| formula | space group | theory | remark | enthalpy of formation [eV per atom] | expt. |
|---|---|---|---|---|---|
| LuAsO3 | R3m, #160 | DFT-PBEsol | - | -2.4 | - |
| Ni3Te4 | C2/m | DFT (r2SCAN) | - | -0.2 | - |
| NbVRh6 | P-6m2 | DFT (r2SCAN) | - | -0.5 | - |
| CaLaIr4As4 (calcium lanthanum iridium arsenide) | P4/mmm, #123 | DFT (LDA) | doubtful: it includes the strain energy of another functional's geometry | -0.6 | - |
| beta-PbO2 | P42/mnm | DFT (LDA) | - | -1.2 | formation enthalpy = -277 kJ/mol, or -0.957 eV/atom (rutile, 298 K) |
| BSe | P63/mmc, #194 | hybrid DFT (HSE06) | doubtful: it includes the strain energy of another functional's geometry | 1.1 | - |
| Cd3Zn3S4Se2 | C2/m | MACE-MPA-0+D3(BJ) (machine-learned potential) | - | -0.6 | - |
| Ag2TcF6 | P-3m1 | vdW-DF3-opt2 | doubtful: it includes the strain energy of another functional's geometry | -1.5 | - |
| YGe2 (yttrium germanide) | P6/mmm, #191 | r2SCAN-L | - | -0.5 | - |
| RhCo2Ni8 | C2/m | PET-OMat-S (machine-learned potential) | - | 0.0 | - |
| AuAsSe4 | C2/c, #15 | hybrid DFT (HSE06) | - | 0.0 | - |
| YIrH6 (yttrium iridium hydride) | R-3m, #166 | RPA@r2SCAN | - | -0.4 | - |
| Na2BeGeP2 | P3m1, #156 | DFT-PBEsol | - | -0.4 | - |
| AgAuCu3In intermetallic | P3m1, #156 | hybrid DFT (HSE06) | - | -0.1 | - |
| Mn2Rh4NiPd intermetallic | Cmmm, #65 | DFT (r2SCAN) | doubtful: it includes the strain energy of another functional's geometry | -0.2 | - |
| Rb3KIn4P4H4 | R3m | hybrid DFT (HSE06) | - | -0.3 | - |
| MgIn2CdCl6 (magnesium indium cadmium chloride) | R3, #146 | DFT-PBEsol | - | -1.2 | - |
| RhRu4Ni3 | P2/m | MACE-MPA-0 (machine-learned potential) | - | 0.1 | - |
| CH3BCl5NSi | P21/m | MACE-MPA-0+D3(BJ) (machine-learned potential) | - | -1.0 | - |
| CrTiSiC3 | P3m1 | RPA@PBEsol | doubtful: it includes the strain energy of another functional's geometry | 0.1 | - |
| NaAgIn2Se4 (sodium silver indium selenide) | Aem2, #39 | DFT (r2SCAN) | doubtful: it includes the strain energy of another functional's geometry | -0.7 | - |
| CoMn2NbO6 (cobalt manganese niobium oxide) | P1, #1 | DFT-PBEsol | - | -1.7 | - |
| InPbTe2 (indium lead telluride) | P4/mmm, #123 | RPA@PBEsol | doubtful: it includes the strain energy of another functional's geometry | -0.3 | - |
| Li2ThAs2 (lithium thorium arsenide) | P-3m1, #164 | r2SCAN+SOC | - | -1.2 | - |